DFT results

HISS gives the point defect Ag_{Si} in c-Si (spin state with total moment 1 μB for defect charge 0 and 2 μB for defect charge -1) (remark: the spin is unsure; such values missed their lab check) an Eem^vert (e⁻ capture, initial q = 0) of 0.45 eV, an E_opt (vertical), electron photoionization to the conduction band from charge -1 of 0.69 eV, a vertical transition energy for radiative hole capture, initial charge state -1 of 0.73 eV and a vertical absorption energy for exciting a valence band electron to the defect at charge 0 of 0.97 eV.
HISS gives interstitial Rh in monoclinic HfO2 in P21/c (net spin 1 μB at charge 0 and 0 μB at charge -1) (remark: one charge is never the lowest (negative U); a lower electronic state was found; the host also self-traps holes; such values missed their lab check) a vertical transition energy for radiative hole capture, initial charge state -1 of 3.63 eV.
DD-r2SCAN predicts that the point defect N_{i} in wurtzite GaN (spin state with total moment 1 μB for defect charge +2 and 2 μB for defect charge +1) (remark: such values missed their lab check) has an Eem^vert (e⁻ capture, initial q = +2) of 2.13 eV and a vertical absorption energy for exciting a valence band electron to the defect at charge +2 of 1.56 eV.
DD-r2SCAN gives the v_{O}–v_{Si} pair in alpha-quartz SiO2 in P3221, no. 154 (M_tot = 0 μ_B at q = +2, M_tot = 1 μ_B at q = +1, metastable state at q = +2) (remark: a lower electronic state was found; it has rearranged away from the named sites; one charge is never the lowest (negative U); an unsure charge correction; such values missed their lab check) an Eem^vert (e⁻ capture, initial q = +2) of 3.76 eV and a vertical absorption energy for exciting a valence band electron to the defect at charge +2 of 6.82 eV.
r2SCAN gives the point defect Sb_{Al} in alpha-Al2O3 (spin state with total moment 1 μB for defect charge +1 and 0 μB for defect charge 0) (remark: one charge is never the lowest (negative U); such energies were too low in their lab check) an Eem^vert (e⁻ capture, initial q = +1) of 2.33 eV, an E_opt (vertical), electron photoionization to the conduction band from charge 0 of 5.20 eV, a vertical transition energy for radiative hole capture, initial charge state 0 of 1.95 eV and a vertical absorption energy for exciting a valence band electron to the defect at charge +1 of 4.82 eV.
DD-r2SCAN predicts that the point defect Re_{Zr} in monoclinic ZrO2 (spin state with total moment 0 μB for defect charge +3 and 1 μB for defect charge +2) (remark: the host also self-traps holes; such values missed their lab check) has a vertical transition energy for radiative hole capture, initial charge state +2 of 0.80 eV and a vertical absorption energy for exciting a valence band electron to the defect at charge +3 of 2.64 eV.
HSE06 predicts that P on N's site in β-Si3N4 in P63/m (on the N site with 3 Si neighbours at a mean 1.73 Å, net spin 0 μB at charge +2 and 1 μB at charge +1) (remark: one charge is never the lowest (negative U); such energies were too low in their lab check) has an Eem^vert (e⁻ capture, initial q = +2) of 2.09 eV and a vertical absorption energy for exciting a valence band electron to the defect at charge +2 of 3.67 eV.
r2SCAN gives the point defect Ti_{i} in 4H-SiC (spin state with total moment 3 μB for defect charge +1 and 2 μB for defect charge 0) (remark: the spin is unsure; such energies were too low in their lab check) an Eem^vert (e⁻ capture, initial q = +1) of 0.08 eV, an E_opt (vertical), electron photoionization to the conduction band from charge 0 of 0.55 eV, a vertical transition energy for radiative hole capture, initial charge state 0 of 2.06 eV and a vertical absorption energy for exciting a valence band electron to the defect at charge +1 of 2.53 eV.
HSE06 predicts that B on Si's site next to a vacancy of Ge in zinc-blende SiGe in F-43m (an ordered alloy, net spin 1 μB at charge 0 and 0 μB at charge -1) (remark: the same atoms are lower as another defect; the spin is unsure; such energies were too low in their lab check) has an Eem^vert (e⁻ capture, initial q = 0) of 0.34 eV, an E_opt (vertical), electron photoionization to the conduction band from charge -1 of 0.88 eV, a vertical transition energy for radiative hole capture, initial charge state -1 of 0.22 eV and a vertical absorption energy for exciting a valence band electron to the defect at charge 0 of 0.75 eV.